- cobalt palladium chloride CoPdCl₄ in P2/m: r²SCAN+U mean atomic volume 22.7 Å³ per atom
- Mn₂Ir intermetallic in P4/mmm: DFT (r2SCAN) mean atomic volume 13.9 Å³ per atom